formula  system  method  remark  shortest Ru-O distance across the interface [Å]  shortest Ru-Si distance across the interface [Å]
the coincidence interface of Ru(0001) with O-terminated α-quartz SiO2(0001)  matched at 13:4 surface cells, rotated by 13.9°, SiO2 strained by -0.9% and -0.9%  r2SCAN  an idealized interface  1.97  2.73